We ran DFT-r2SCAN on EuBi2 in I41/amd and found that its cell volume per atom is 32.0 A^3/atom.